DFT results

Task: estimate the GGA-PBEsol result for a neutral As-site vacancy (site 8 of 8) in ordered Ga0.375Al0.625As in Pm (vs. pure elements, 32 atoms/cell).
Answer: ΔEf 3.4 eV